DFT results

[r²SCAN] In-Ga-Zn oxide (amorphous, 3:2:1 metal atomic ratio), Ga atom (with a share of the trapped electrons; neighbours O at 1.90, 1.92 and 1.98 Å; nearest metal In at 2.69 Å; 2.34 Å from the defect) at interstitial H (charge -1; as a hydroxyl; nearest metals Ga at 2.3 Å, In at 2.5 Å, Ga at 2.5 Å, In at 2.6 Å and In at 2.9 Å) (remark: a learned potential made the glass; metals trap two of the electrons, and in HSE06 such forms are almost never as stable as charge +1; includes a lasting rearrangement of the glass): defect-induced increase in the s-electron population of the atom's sphere = 0.11
[rev-vdW-DF2//r2SCAN+rVV10] initially bare α-quartz SiO2(0001), closed by siloxane bridges, after adsorbing 4.9 HF per nm², removal of one surface atom as H2O(g), 1.44 nm² cell (remark: not checked against measurements; a rebuilt layer, which a real surface needn't reach; an upper bound): lowest removal energy found among the sites, with any ligands supplied by the surface = 1.41 eV
[BEEF-vdW on rescaled rev-vdW-DF2 geometries] substitutional Nb atom in the top layer of Mo(100) (remark: the same calculation in rev-vdW-DF2 missed its lab check on pure metals; a whole plane shifted sideways, so it may depend on the slab's size): formation energy of substitutional Nb on the Mo site (referenced to the elemental solids) = -0.46 eV, energy change on moving the impurity to this site from an equivalent site 4.6 Å below the surface = -0.25 eV
[r2SCAN+rVV10 on rev-vdW-DF2 geometries] bare WC(0001), ending in W, ordered monolayer of the amine C18H39N (R-NH2 → RNH2*, R = octadecyl), 5.47 × 10¹⁴ molecules/cm², 2 per cell (remark: this kind of calculation missed its lab check; such changes were mostly too negative): work function difference (coated minus uncoated) = -3.22 eV